Simulation summary

formula & space group & case & method & remark & result \\
\hline
orthorhombic Rb2PdPtO4 & Amm2 & (100) plane strained biaxially by -2.4% & OFR2 & - & density of states within about 0.2 eV of the Fermi energy 0.739 states/eV per atom \\
monoclinic BiAs7Se12 & Pm & - & N12 & doubtful: it includes the strain energy of another functional's geometry & ΔHf -0.11 eV/atom \\
beta-quartz-type AlPO4 & - & - & r²SCAN & doubtful & hole effective mass (harmonic mean over directions) 2.803 m₀ \\
orthorhombic Mg6ZnAl & Cmmm & ordered variant in Cmmm & r²SCAN & - & ΔHf 0.00 eV/atom \\